Q: What does HSE give for substitutional Bi on the Pb site (BiPb) (site 1 of 3) in Pb₃CdSn₂Se₆ in P1, no. 1 (1 in every 6 substituted) (remark: doubtful: it includes the strain energy of another functional's geometry)?
A: The substitutional energy is 1.2 eV.

Task: estimate the r²SCAN result for a (112̄0)-oriented Ga₃B₂P₃Sb₂ surface in R3m, no. 160 (7.5 Å thin film).
Answer: ⟨dNN⟩ 2.196 angstrom, distance between the top and bottom atomic planes of the slab 7.419 angstrom and shortest interatomic distance d_min 1.890 angstrom

Task: estimate the GGA-PBEsol result for CaAgAuGeS₄ in C2, no. 5.
Answer: directional harmonic mean hole mass ⟨1/mh*⟩⁻¹ 0.439 m₀

Q: What does HSE give for a (100)-oriented CaRuBN surface in P4/nmm, no. 129 (5.4 Å thin film) (remark: doubtful: it includes the strain energy of another functional's geometry)?
A: The surface energy γ is 1.7 J/m^2.

Task: estimate the HSE result for Te in Pm3̄m, no. 221.
Answer: mean density of states in a window of roughly ±0.2 eV centred on EF 0.516 states/eV per atom and mean Fermi speed 17.20 10⁵ m/s

Task: estimate the HSE result for LaNi₂Pt₂Ga₆ in Amm2, no. 38.
Answer: mean density of states in a window of roughly ±0.4 eV centred on EF 0.304 states/eV per atom

Task: estimate the GGA-PBEsol result for Mg₂Pb₃S₃Se₂ in R3̄m, no. 166.
Answer: elastic Debye temperature θD 255.0 K

Q: What does MGGAC give for a (010)-oriented V₅Si surface in Cmmm, no. 65 (6.1 Å thin film)?
A: The work function is 5.3 eV.

Task: estimate the r2SCAN+D3(BJ) result for substitutional Ta on the In site (TaIn) (7-fold site) in Pd₃In₇ in Im3̄m, no. 229 (1 in every 28 substituted).
Answer: mean density of states in a window of roughly ±0.4 eV centred on EF 0.274 states/eV per atom

Q: What does LDA give for a (001)-oriented InNiO₃ surface in Pnma, no. 62 (5.1 Å thin film)?
A: The largest local spin magnetic moment μ_spin is 0.668 Bohr magnetons.

Task: estimate the HISS result for ScZrP₂ in R3̄m, no. 166.
Answer: mean density of states in a window of roughly ±0.4 eV centred on EF 0.271 states/eV per atom

Q: What does GGA-PBEsol give for a neutral Sb vacancy in GaGe2Sb in I-42d (32-atom cell)?
A: The mean density of states in a window of roughly ±0.4 eV centred on EF is 0.299 states/eV per atom.

Task: estimate the HSE result for an atomically thin sheet of Sn₂HfF₈ in C2/m, no. 12 (number of layers: 2).
Answer: theoretical band-gap energy 5.5 eV

Task: estimate the rMS-RPBEl result for TaMo₂Si₄ in Amm2, no. 38 (remark: doubtful: it includes the strain energy of another functional's geometry).
Answer: E_f -0.4 eV/atom

Task: estimate the HSE result for B1 CaPo.
Answer: elastic Debye temperature θD 195.5 K

Task: estimate the GGA-PBEsol result for a (010)-oriented Y₄CuIn surface in P2₁/m, no. 11 (13.9 Å thin film).
Answer: surface energy γ 1.2 J/m^2